compound  symmetry  functional  result
NH4Be2(BO3)F2  R3  r²SCAN+rVV10  mean on site force constant (N) 1072 N/m; mean on site force constant (H) 270 N/m; mean on site force constant (Be) 292 N/m; mean on site force constant (B) 682 N/m; mean on site force constant (O) 421 N/m; mean on site force constant (F) 133 N/m
BaSnS2  P2_1/c  r²SCAN+rVV10  mean on site force constant (Ba) 70 N/m; mean on site force constant (Sn) 112 N/m; mean on site force constant (S) 86 N/m
K2LiInBi2  Ibam  r²SCAN+rVV10  mean on site force constant (K) 25 N/m; mean on site force constant (Li) 26 N/m; mean on site force constant (In) 83 N/m; mean on site force constant (Bi) 68 N/m
SrP2  P2_1/c  r2SCAN meta-GGA  mean on site force constant (Sr) 64 N/m; mean on site force constant (P) 142 N/m
Ca3Ga3SbSi2O14  P321  r2SCAN meta-GGA  mean on site force constant (Ca) 104 N/m; mean on site force constant (Ga) 376 N/m; mean on site force constant (Sb) 643 N/m; mean on site force constant (Si) 745 N/m; mean on site force constant (O) 282 N/m
Ba2Mg3H10  C2/m  r2SCAN meta-GGA  mean on site force constant (Ba) 81 N/m; mean on site force constant (Mg) 120 N/m; mean on site force constant (H) 53 N/m
MgZnCoF6  P-31c  r²SCAN+U  mean on site force constant (Mg) 163 N/m; mean on site force constant (Zn) 184 N/m; mean on site force constant (Co) 219 N/m; mean on site force constant (F) 116 N/m
scheelite ErCrO4  -  r²SCAN+U  mean on site force constant (Er) 200 N/m; mean on site force constant (Cr) 656 N/m; mean on site force constant (O) 234 N/m
ZnBr2  I41/acd  r²SCAN+rVV10  mean on site force constant (Zn) 109 N/m; mean on site force constant (Br) 82 N/m
NiMnF6  R-3  r²SCAN+U  mean on site force constant (Ni) 220 N/m; mean on site force constant (Mn) 632 N/m; mean on site force constant (F) 157 N/m
Gd2Zr2O7  Fd-3m  r2SCAN meta-GGA  mean on site force constant (Gd) 161 N/m; mean on site force constant (Zr) 343 N/m; mean on site force constant (O) 183 N/m
Nb5N6  P6_3/mcm  r2SCAN meta-GGA  mean on site force constant (Nb) 318 N/m; mean on site force constant (N) 242 N/m
Bi2OS2  Cmc2_1  r2SCAN meta-GGA  mean on site force constant (Bi) 117 N/m; mean on site force constant (O) 115 N/m; mean on site force constant (S) 79 N/m
MgFe6Ge6  P6/mmm  r2SCAN meta-GGA  mean on site force constant (Mg) 57 N/m; mean on site force constant (Fe) 160 N/m; mean on site force constant (Ge) 131 N/m
MnInVF6  C2  r²SCAN+U  mean on site force constant (Mn) 163 N/m; mean on site force constant (In) 24 N/m; mean on site force constant (V) 393 N/m; mean on site force constant (F) 102 N/m
Ga2(SeO4)3  R-3  r2SCAN meta-GGA  mean on site force constant (Ga) 256 N/m; mean on site force constant (Se) 952 N/m; mean on site force constant (O) 286 N/m